First-principles data

amorphous oxide with a metal composition of In:Ga:Zn = 2:1:1, In atom (bonded to 6 O at 2.14 to 2.29 Å), undefected host, quenched structure no. 5
functional: r2SCAN meta-GGA
remark: such values missed their lab check, which had only other elements; a learned potential made the glass; the sign means little, as η is near 1
nuclear quadrupole interaction constant C_Q(¹¹⁵In): 92 MHz
asymmetry parameter of the nuclear quadrupole interaction: 1

a-Si3N4 with 4.3 NH2/nm² and 4.3 NH/nm², reaction N-H* + WCl5 → N-WCl4* + HCl, A = 1.16 nm² per cell
functional: rev-vdW-DF2//r2SCAN+rVV10
remark: r2SCAN+rVV10 missed its lab check on barriers; its edge-sharing tetrahedra may be unusually reactive; one patch of a glass that a learned potential made; other bonds change too; the slab has a lower form
saddle-point energy relative to the isolated reactants: -1.31 eV

reaction Mo(PhEt)2(g) + 32/3 O3(g) → Mo(s) + 16 CO2(g) + 10 H2(g), PhEt: ethylbenzene
functional: ωB97M-V with measured sublimation enthalpies
remark: this method missed its lab check
enthalpy of reaction at 298 K: -86.15 eV

H-transfer step from adsorbed CH3CH(CH3)OH to the Ir(111) surface, CH3CH(CH3)OH* → CH3C(CH3)OH* + H*
functional: harmonic transition-state theory on RPBE//rev-vdW-DF2
log₁₀ of the forward rate constant k_f (s⁻¹) at 200 °C: 5.1
log₁₀ of the forward rate constant k_f (s⁻¹) at 300 °C: 6.6
log₁₀ of the forward rate constant k_f (s⁻¹) at 400 °C: 7.7
log10 of the backward rate constant in site⁻¹ s⁻¹ at 300 °C and unit coverages: 8.7
log10 of the reactive uptake coefficient per gas-surface collision at T = 300 °C: -10.8

CCO_ads on cobalt (0001)
functional: rev-vdW-DF2
shortest interfacial C–Co bond, adsorbate C to surface Co: 1.93 angstrom
adsorbate C–C bond length: 1.32 angstrom
length of the C–O bond in the adsorbed state: 1.17 angstrom

gaseous Ta(OMe)2, name: dimethoxotantalum
functional: ωB97M-V without VV10//ωB97X-D3(BJ)
remark: a ground state's spin is unsure
magnitude of the dipole moment: 0.04 D

Si2ON2 (space group Cmc21), interstitial Ta
functional: r2SCAN with HSE06 band edges
remark: a lower state may be missing; such peaks were too low in GaN
E_em (radiative h⁺ capture, initial charge 0): 2.19 eV

amorphous In-Zn-O with In:Zn = 1:5, O atom (bonded to 1 In and 3 Zn; 3.76 Å from the defect) at interstitial H (charge +1; as a hydroxyl; nearest metals Zn at 2.5 Å, Zn at 2.5 Å, Zn at 2.5 Å, Zn at 2.6 Å and Zn at 2.7 Å)
functional: LAK on r2SCAN geometries
remark: such values missed their lab check; a learned potential made the glass
electric quadrupole coupling constant C_Q of the O-17 nucleus: 2.03 MHz

cubic Cu (space group Fm-3m, #225), unsupported (110) film with a thickness of 0.25 nm, made, 2-layer slab
functional: r2SCAN meta-GGA
DOS at E_F: 0.375 states/(eV atom)

Σ17 (223)/[1-10] symmetric tilt GB in a bcc W bicrystal
functional: r2SCAN meta-GGA
largest interstitial void radius, measured to the nearest nucleus: 2.13 angstrom

monoclinic HfO4Zr (space group Pc, #7), vacancy–Al defect pair (v(O)–Al(Hf)), polar orthorhombic phase, Hf and Zr in alternate (001) planes, charge 0, spin 1/2, on the O site with 2 Hf and 2 Zr at a mean 2.19 Å, about C1 symmetry, nucleus: Zr with 6 O at 2.04 to 2.28 Å, 3.45 Å from the atom with the most spin
functional: DD-PBE0 on HSE06 geometries
remark: hardly checked against measurements for such a metal; much of the isotropic part may be the PAW potential's error; the isotropic part is numerically unsure by about 3 MHz; the orbital term is left out, and may be large; the isotropic part lacks core polarization
isotropic ⁹¹Zr HFCC: -4.56 MHz

gaseous iBu, name: isobutyl radical
functional: ωB97M-V//ωB97X-D3(BJ)
adiabatic electron affinity (AEA): 0.07 eV

α-quartz O2Si (space group P3221, #154), N–Ge defect pair (N(O)–Ge(Si)), charge +1, spin 1, about C1 symmetry, nucleus: Si with 3 O at 1.58 Å and 1 N at 1.81 Å, 1.81 Å from the atom with the most spin
functional: r2SCAN on HSE06 geometries
local spin population from Voronoi analysis: -0.014 electrons

amorphous In-Ga-Zn oxide (In:Ga:Zn = 1:2:1), O atom (of those within 4 Å) whose 1s level changes most at an O vacancy holding two H (charge 0)
functional: HSE06 on r2SCAN geometries
remark: such values missed their lab check; a learned potential made the glass; some sites include a lasting rearrangement of the glass
average magnitude of C_Q = e²qQ/h for ¹⁷O across 4 sites: 3.58 MHz
unsigned ¹⁷O QCC (C_Q), min. over 4 sites: 2.01 MHz
largest absolute ¹⁷O quadrupole coupling constant C_Q among 4 sites: 5.22 MHz
1σ scatter of absolute ¹⁷O C_Q values over 4 sites: 1.37 MHz

c-[C(C)CHCHCHCH]* + O* → c-[C(C)CCHCHCH]* + OH* on Rh(211)
functional: rev-vdW-DF2
remark: this method missed its lab check
ΔE‡ from the separately adsorbed reactants: 1.38 eV

2H-MoS2 (space group P63/mmc, #194), Cu interstitial
functional: r2SCAN+rVV10 with HSE06 band edges
remark: a lower state may be missing
most positive stable charge state: 1 e
lowest stable defect charge state: 0.00 e

Al(Me-amd)I adsorbed on Al/Ir-terminated IrAl(110), Me-amd: N,N'-dimethylacetamidinate
functional: optB88-vdW//rev-vdW-DF2
remark: the same calculation in rev-vdW-DF2 missed its lab check; some starts fell apart, so it may be short-lived
E_form (ref. Al(s), CH4(g), NH3(g), HI(g), H2(g)): -0.50 eV

SiCl(PH3)⁻ formation by electron attachment to gas-phase SiCl2(PH3) with loss of a neutral chlorine atom
functional: ωB97M-V//ωB97X-D3(BJ)
remark: not checked against measurements; a ground state's spin is unsure
thermochemical onset at 0 K: 3.42 eV

gas-phase dissociation InMe(NCO)⁻ → InMe + NCO⁻
functional: ωB97M-V//ωB97X-D3(BJ)
remark: not checked against measurements
fragmentation energy at 0 K: 1.33 eV

beta-Ga2O3 (space group C2/m), P on Ga's site, tetrahedral Ga site, charge +2, no free-carrier scattering, averaged over directions
functional: HSE06 (partly with r2SCAN force constants) + T-matrix and Boltzmann transport
remark: the same calculation in r2SCAN missed its lab check on dopants that give free carriers; the defect's scattering is probably a little low
lattice thermal conductivity (LTC) with 1 × 10^17 defects/cm^3 at T = 300 K: 16.2 W/mK
κ_L at 300 K with 1 × 10¹⁸ defects/cm³: 16.2 W/mK
phononic thermal conductivity at 300 K with 1 × 10¹⁹ defects per cubic centimetre: 15.9 W/mK
k_ph (300 K, defect conc. 1e20 cm⁻³): 13.6 W/mK
κ_L at 300 K with 1 × 10²¹ defects/cm³: 8.00 W/mK

the reaction CH2CHCHCH2O* → CH2CHCHCH2* + O* on Ru(10-11)
functional: harmonic transition-state theory on r2SCAN+rVV10//rev-vdW-DF2
remark: the same calculation in rev-vdW-DF2 missed its lab check on barriers
log₁₀ of the forward rate constant k_f (s⁻¹) at 200 °C: 5.4
log₁₀ of the forward rate constant k_f (s⁻¹) at 300 °C: 6.9
log₁₀ of the forward rate constant k_f (s⁻¹) at 400 °C: 8.0
log10 of the backward rate constant in site⁻¹ s⁻¹ at 300 °C and unit coverages: -2.1

amorphous InGaZnO4 quenched at 270 K/ps, In atom (bonded to 6 O; 2.59 Å from the defect) at interstitial H (charge -1; as a hydroxyl; nearest metals Ga at 2.4 Å, In at 2.6 Å, In at 2.6 Å, Zn at 3.0 Å and Ga at 3.2 Å)
functional: HSE06 on r2SCAN geometries
remark: such values missed their lab check, which had only other elements; a learned potential made the glass; it may ionize in a larger cell; metals trap two of the electrons, and in HSE06 such forms are almost never as stable as charge +1; includes a lasting rearrangement of the glass
nuclear quadrupole interaction constant C_Q(¹¹⁵In): -197 MHz

Al-for-Ti substitution in a monoclinic HfO2(010) stack with TiN(001) electrodes on both sides and 3.7 extra O per nm², interface 1, first electrode layer from the oxide, 5 nitrogen and 1 oxygen neighbours, N = 9.4×10¹³ cm⁻²
functional: HSE06 hybrid DFT
remark: one site in one model
net atomic charge of Al from Bader analysis: 2.53 e

Pd_2 on TiN(111) with the next N plane completely substituted by NH groups, most stable structure located, not reacted with the substrate
functional: DFT (PBEsol)
remark: the same calculation in r2SCAN+rVV10 missed its lab check; an idealized termination; the flat form isn't level
−E_form per atom of the adsorbed cluster, relative to isolated adatoms (positive = stable): 0.29 eV
ΔE for detaching one adatom to infinite separation on the surface: 0.59 eV
formation energy per metal atom (reference: bulk metal): 2.57 eV
average binding energy per atom of the supported cluster, free-atom reference (positive = bound): 1.87 eV

gas-phase reaction SiH3(NHiPr) → SiH3(NH2) + propene
functional: transition-state theory on ωB97M(2)//PBE0-D3(BJ)
remark: not checked against measurements
lg(k∞/s⁻¹) at T = 200 °C: -20.2
lg(k∞/s⁻¹) at T = 300 °C: -14.3
lg(k∞/s⁻¹) at T = 400 °C: -10.2

H-transfer step from adsorbed CH3OH to the Pt(111) surface, CH3OH* → CH3O* + H*
functional: rev-vdW-DF2
remark: not checked against measurements
reaction energy for separately adsorbed reactants and products: 0.49 eV

reaction Ta((CH3)3CN)(N(CH3)2)3* → Ta((CH3)3CN)(CH3NCH2)(N(CH3)2)2* + H* on Si-terminated TaSi2(10-12)
functional: harmonic transition-state theory on RPBE//rev-vdW-DF2
log10 of the backward rate constant in site⁻¹ s⁻¹ at 300 °C and unit coverages: -1.6
log10 of the reactive uptake coefficient per gas-surface collision at T = 300 °C: -25.6

surface dissociation step Hf(NH2)Cl3* + * → Hf(NH2)Cl2* + Cl* on Hf/N-terminated HfN(100)
functional: optB88-vdW//rev-vdW-DF2
remark: this method puts whole depositions too far uphill; the program warned about an electronic state
reaction energy for separately adsorbed reactants and products: 0.79 eV

two-atom system of uncharged F and La in free space, in the lowest electronic state located
functional: scalar-relativistic r2SCAN
remark: the basis may hold a barely bound electron too tightly
energy difference ΔE between the second-lowest and lowest electronic configurations found at a separation of 0.35 Å: 0.53 eV

the reaction Al(N(CH3)2)3* + RuCl2(CO)3* → Al(N(CH3)2)3Cl* + RuCl(CO)3* on Al-terminated RuAl(100)
functional: rev-vdW-DF2
remark: this method missed its lab check; close to its periodic image, so may depend on the cell's size; further bonds break past the saddle
ΔE‡ from the separately adsorbed reactants: 1.06 eV

Ni single atom on pristine 1H-phase MoTe2 monolayer, free-standing, as-landed position, N_sheet = 63 with PBC
functional: r2SCAN+rVV10
E_HOMO vs. vacuum level on the side with the atom: -5.00 eV
E_LUMO − E_vac (atom side): -4.01 eV

gas-phase DEA process e⁻ + Co(SiCl3) → Co + SiCl3⁻
functional: CCSD(T)//ωB97X-D3(BJ)
remark: not checked against measurements
thermochemical onset at 0 K: -0.10 eV